At the harmonic transition-state theory on r²SCAN+rVV10//rev-vdW-DF2 level, the reaction Ru(CH3)Cp(CO)* → Ru(CH3)(Cp)* + CO* on Ru(0001) (remark: the same calculation in rev-vdW-DF2 missed its lab check on barriers) shows a log10 k_fwd (s⁻¹) at 200 °C of 10.8, a log10 k_fwd (s⁻¹) at 300 °C of 11.3, a log10 k_fwd (s⁻¹) at 400 °C of 11.6 and a log10 of the reverse rate coefficient in s⁻¹ per surface site at 300 °C, for unit coverages of the reacting species of 6.2.